Within DFT-LDA, a (11-20)-oriented film of AuPd (approximately 8 Å thick, {110} in cubic notation) is found to have a WF of 5.5 eV.

A neutral bismuth-on-selenium antisite defect (6-fold site) in BiSb3Se2Te4 (space group #8) (calculated in a cell of 30 atoms) was studied in PBE+D3(BJ) (remark: doubtful), where its cell spin magnetic moment equals 0.489 μB and its maximum site-projected spin moment equals 0.055 μB.